DFT results

[r²SCAN] GaN (wurtzite), Be content 25% and Zr content 25% of cation sites, stress-free, one quasi-random Ga24Be12Zr12N48 cell (remark: not checked against measurements): cell parameter a = 3.239 Å, cell length c = 5.018 Å
[r2SCAN+rVV10] polar orthorhombic (Pca21) Hf0.75Zr0.25O2 with Ti on 6.25% of the cation sites, stress-free, one quasi-random Hf23Zr7Ti2O64 cell (remark: not checked against measurements): cell parameter a = 5.231 Å, lattice constant b = 5.008 Å, cell length c = 5.039 Å
[r2SCAN+rVV10] vacancy-compensated La-doped ZnO in the layered hexagonal phase, kept flat, with 8.33% La and 4.17% vacancies per cation site, stress-free, one quasi-random Zn42La4O48 cell (remark: not checked against measurements): cell parameter a = 3.442 Å, cell length c = 4.579 Å
[LDA] zinc blende BeO with Mg on 50% of the cation sites, stress-free, one quasi-random Be24Mg24O48 cell (remark: not checked against measurements): cell parameter a = 4.140 Å
[r2SCAN+rVV10] Sr-doped polar orthorhombic (Pca2_1) ZrO2 with Sr on 3.12% of cation sites, compensating vacancies on 1.56% and uncompensated vacancies on 1.56% of the O sites, stress-free, one quasi-random Zr31SrO62 cell (remark: not checked against measurements): cell parameter a = 5.277 Å, lattice constant b = 5.062 Å, cell length c = 5.100 Å
[PBEsol] ZB AlN containing 4.17% lithium and 8.33% hafnium (cation basis), stress-free, one quasi-random Al42Hf4Li2N48 cell (remark: not checked against measurements): cell parameter a = 4.432 Å
[r²SCAN] polar Pca2₁ HfO2 containing La on 12.5% of cation sites together with compensating O-site vacancies on 3.12% of O sites, (001) film at +2% biaxial strain, one quasi-random Hf28La4O62 cell (remark: not checked against measurements; the polar phase is strongly distorted): cell parameter a = 5.395 Å, lattice constant b = 5.209 Å, cell length c = 5.099 Å
[r2SCAN+rVV10] layered hexagonal (held flat) GaN with Mg on 8.33% of the cation sites and Ge on 8.33% of the cation sites, stress-free, one quasi-random Ga40Mg4Ge4N48 cell (remark: not checked against measurements): cell parameter a = 3.321 Å, cell length c = 4.632 Å
[LDA] B1-phase ZnO with Na occupying 8.33% and Ga occupying 8.33% of cation sites, stress-free, one quasi-random Zn40Na4Ga4O48 cell (remark: not checked against measurements): cell parameter a = 4.225 Å
[PBEsol] Be-Ti co-doped h-BN-like GaN (4.17% Be, 4.17% Ti of cation sites), constrained to be planar, stress-free, one quasi-random Ga44Be2Ti2N48 cell (remark: not checked against measurements): cell parameter a = 3.290 Å, cell length c = 4.726 Å
[r²SCAN] Mg3Pt in P6_3cm, no. 185: unit-cell edge length a = 7.911 Å, cell length c = 8.315 Å
[PBEsol] zinc blende GaN with Sr on 4.17% of the cation sites and Ti on 4.17% of the cation sites, stress-free, one quasi-random Ga44Sr2Ti2N48 cell (remark: not checked against measurements): cell parameter a = 4.543 Å
[RPBE] CoSn in P6/mmm, no. 191, CoSn-type structure: unit-cell edge length a = 5.341 Å, cell length c = 4.264 Å [experimental value: a = 5.27, c = 4.25 Å (B35)]
[r2SCAN+rVV10] zinc blende ZnO with Co on 8.33% of the cation sites, stress-free, one quasi-random Zn44Co4O48 cell (remark: not checked against measurements; an electronic state is unsure): cell parameter a = 4.539 Å
[PBEsol] layered hexagonal (held flat) GaN with Zn on 16.7% of the cation sites and Ti on 16.7% of the cation sites, clamped to the wurtzite phase's (0001) plane at -2% biaxial strain, one quasi-random Ga32Zn8Ti8N48 cell (remark: not checked against measurements): cell parameter a = 3.147 Å, cell length c = 5.225 Å
[r²SCAN] Sr-Ti co-doped h-BN-like AlN (12.5% Sr, 12.5% Ti of cation sites), constrained to be planar, stress-free, one quasi-random Al36Sr6Ti6N48 cell (remark: not checked against measurements): cell parameter a = 3.486 Å, cell length c = 4.236 Å
[LDA] cation-anion co-doped bulk Al0.75Sc0.25N in the graphite-like hexagonal phase (sheets held planar, Si replacing 2.08% of cations and C replacing 2.08% of anions), stress-free, one quasi-random Al35Sc12SiCN47 cell (remark: not checked against measurements): cell parameter a = 3.370 Å, cell length c = 4.214 Å
[r2SCAN+rVV10] h-BN-like ZnO with 16.7% Co substitution on the cation sublattice, layers constrained to be planar, stress-free, one quasi-random Zn40Co8O48 cell (remark: not checked against measurements): cell parameter a = 3.416 Å, cell length c = 4.426 Å
[PBEsol] O-doped layered hexagonal AlN, held flat, with O on 6.25% of anion sites and 2.08% of cation sites vacant for compensation, clamped to the wurtzite phase's (0001) plane at 0% biaxial strain, Al47N45O3 cell (remark: not checked against measurements): cell parameter a = 3.114 Å, cell length c = 4.385 Å
[r²SCAN] B1-phase Al0.75Sc0.25N with Mg occupying 4.17% and Si occupying 4.17% of cation sites, stress-free, one quasi-random Al32Sc12Si2Mg2N48 cell (remark: not checked against measurements): cell parameter a = 4.178 Å
[PBEsol] perovskite BaZrO3 with 1 Ta for Zr and 1 N for O in 8 formula units, lowest arrangement found, stress-free, space group P4, pseudocubic axes a ≤ b ≤ c (remark: not checked against measurements): lattice parameter along the a axis = 4.157 Å, lattice parameter b = 4.157 Å, unit-cell dimension c = 4.192 Å, V/Z = 72.44 Å³, average cation–anion–cation bond angle between linked octahedra = 173.6 degrees
[PBEsol] (Y, Al) co-substituted perovskite BaTiO3 (6 Y on Ba sites and 6 Al on Ti sites per 8 formula units), one quasi-random cell, stress-free, space group Cc, pseudocubic axes a ≤ b ≤ c (remark: not checked against measurements): lattice parameter along the a axis = 3.756 Å, lattice parameter b = 3.777 Å, unit-cell dimension c = 3.777 Å, V/Z = 53.58 Å³
[PBEsol] ZB AlN containing 12.5% magnesium and 4.17% tungsten (cation basis), stress-free, one quasi-random Al40Mg6W2N48 cell (remark: not checked against measurements): cell parameter a = 4.436 Å
[LDA] vacancy-compensated Hf-doped ZnO in the layered hexagonal phase, kept flat, with 2.08% Hf and 2.08% vacancies per cation site, stress-free, one quasi-random Zn46HfO48 cell (remark: not checked against measurements): cell parameter a = 3.366 Å, cell length c = 4.464 Å
[PBEsol] ZnO (wurtzite), Na content 8.33% and Sc content 8.33% of cation sites, stress-free, one quasi-random Zn40Na4Sc4O48 cell (remark: not checked against measurements): cell parameter a = 3.286 Å, cell length c = 5.205 Å